Computed values

We ran PBEsol on rescaled r2SCAN geometries on a self-supporting film (orientation (10-11), thickness 0.67 nm) of hexagonal titanium (#194) (6-atomic-layer slab, Ti-terminated on both sides with an unrelaxed first interlayer spacing of 0.37 Å) (remark: functionals differ widely on its moments) and found that its largest local magnetic moment on any atom is 0.39 μB, its minimum local magnetic moment (negative if antiparallel to the largest) is -0.38 μB and its signed sum of atomic magnetic moments in the 6-atom cell is 0.02 μB. When a free-standing 0.63 nm diameter [111] nanowire of Nb3Al (Pm-3n) (16 atoms per repeat, as Al4Nb12) is calculated with PBEsol on rescaled r2SCAN geometries (remark: partly reconstructed from the ideal cut; functionals differ widely on its moments; its moments gain little, and may vanish with more k-points), the largest local magnetic moment on any atom is 0.00 μB. We ran RPBE on rescaled r2SCAN geometries on a free-standing 0.59 nm diameter [100] nanowire of OsAl (Pm-3m) (6 atoms per repeat, as Al3Os3) (remark: its moments gain little, and may vanish with more k-points) and found that its largest local magnetic moment on any atom is 0.58 μB, its minimum local magnetic moment (negative if antiparallel to the largest) is 0.00 μB and its signed sum of atomic magnetic moments in the 6-atom cell is 1.18 μB. When a self-supporting film (orientation (0001), thickness 0.79 nm) of hexagonal cobalt metal (#194) (thickness: 4 atomic layers, adsorbate: O (ordered, top side only), coverage: 9.6 atoms/nm²) is calculated with r2SCAN on rescaled PBEsol geometries, the largest local magnetic moment on any atom is 1.95 μB, the minimum local magnetic moment (negative if antiparallel to the largest) is 0.09 μB and the signed sum of atomic magnetic moments in the 9-atom cell is 14.55 μB.